Calculated properties

[HSE06 on r2SCAN+rVV10 geometries] (Ca, Hf)-codoped w-GaN with Ca on 16.7% and Hf on 16.7% of cation sites, (0001) film, equibiaxial strain +2%, one SQS realization (Ga32Ca8Hf8N48), lowest unconstrained path found for polarization switching in 48 f.u. (remark: not checked against measurements): switching barrier = 58.3 meV per formula unit
[PBE0-D3(BJ) on r2SCAN+rVV10 geometries] non-crystalline GeSe2, one NH3 molecule, diffusion bottleneck in a single cell, its center 2.26 Å from the closest atom of the guest-free glass, closest contact d(H–Se) = 2.66 Å (remark: not checked against measurements; a learned potential made the glass; one of the path's saddles is unconfirmed, so the barrier may be too low; a lower path may be missing): barrier to permeation (highest point of the easiest path through the glass, relative to the free gas) = 0.23 eV, barrier to diffusion (highest point of the easiest path through the glass, relative to the lowest site) = 1.24 eV
[r2SCAN+rVV10] one Ca atom on suspended single-layer 1H-MoTe2 containing one Mo vacancy (remark: not checked against measurements; leaving the opening costs more): barrier to pass through the sheet from its deepest site = 2.62 eV
[PBEsol] polar orthorhombic (Pca21) ZrO2 with Ge on 3.12% of the cation sites and Ce on 3.12% of the cation sites, stress-free, one quasi-random Zr30GeCeO64 cell, uniform polarization reversal through the tetragonal structure (remark: not checked against measurements): switching barrier = 20.0 meV per formula unit, energy of the reversed state relative to the start, with the dopants left in place = -4.3 meV per formula unit, spontaneous polarization (half the charge switched along c) = 48.3 μC/cm²
[HSE06 on r2SCAN geometries] amorphous In-Ga-Zn-O (In:Ga:Zn = 5:1:6), O atom (bonded to 4 Zn; 3.55 Å from the defect) at interstitial H (charge -1; as a hydroxyl; nearest metals Zn at 2.4 Å, Zn at 2.4 Å, Zn at 2.4 Å, Ga at 2.6 Å and In at 2.7 Å) (remark: such values missed their lab check; a learned potential made the glass; it may ionize in a larger cell; metals trap two of the electrons, and in HSE06 such forms are almost never as stable as charge +1; includes a lasting rearrangement of the glass): quadrupole coupling C_Q of ¹⁷O = 0.53 MHz
[HISS] hexagonal La2O3 (P-3m1), vanadium (V, which isn't a vacancy) on La's site, net spin 1 μB at charge +1 and 2 μB at charge 0 (remark: such values missed their lab check): relaxation energy (charge +1, from the geometry of charge 0) = 1.54 eV, Huang Rhys factor (charge +1, from the geometry of charge 0) = 33, effective phonon energy (charge +1, along the +1/0 configuration coordinate) = 43 meV, relaxation energy (charge 0, from the geometry of charge +1) = 1.56 eV, Huang Rhys factor (charge 0, from the geometry of charge +1) = 37, effective phonon energy (charge 0, along the +1/0 configuration coordinate) = 39 meV
[harmonic transition-state theory on r2SCAN+rVV10//rev-vdW-DF2] reaction SiH3N(CH3)2* → N(CH3)2* + SiH3* on Si-terminated IrSi(011) (axes b < a < c) precovered with 19.1 Ir per nm², slab area 1.57 × 10⁻¹⁴ cm² per cell (remark: the same calculation in rev-vdW-DF2 missed its lab check on clean surfaces' barriers; only an estimate, as no saddle converged; may be too fast, as any rise to the separated fragments isn't counted; a reactant or product has no intact minimum; further bonds break past the saddle): log10 of the reaction probability per collision from the gas (300 °C) = 0.0
[HSE06 on r2SCAN geometries] amorphous In-Ga-Zn oxide (In:Ga:Zn = 1:4:1), Ga atom (bonded to 5 O; to 4 O without the defect; 2.74 Å from the defect) at an O vacancy (charge +2; the missing O was bonded to 1 In, 1 Ga and 1 Zn; nearest metals Zn at 2.2 Å, In at 2.4 Å, Ga at 2.7 Å, Ga at 3.2 Å and Ga at 3.8 Å) (remark: such values missed their lab check; a learned potential made the glass): quadrupole coupling C_Q of ⁷¹Ga = 24.1 MHz